Calculated properties

- Ir(1,5-cyclooctadiene)* + O* → Ir(cyclo[CH2CH2CHCHCH2CHCHCH])* + OH* on the Ir(100) surface, cod: 1,5-cyclooctadiene: RPBE//rev-vdW-DF2 energy barrier measured from the isolated adsorbed reactants 1.29 eV
- reaction Cu(hfac)(vtms)* + H* → Cu(vtms)* + Hhfac* on Al/Cu-terminated θ-CuAl2(101), Hhfac: hexafluoroacetylacetone (enol), hfac: hexafluoroacetylacetonate, vtms: vinyltrimethylsilane, SiC5H12: optB88-vdW//rev-vdW-DF2 (remark: the same calculation in rev-vdW-DF2 missed its lab check; only an estimate, as no saddle converged) energy barrier measured from the isolated adsorbed reactants 0.84 eV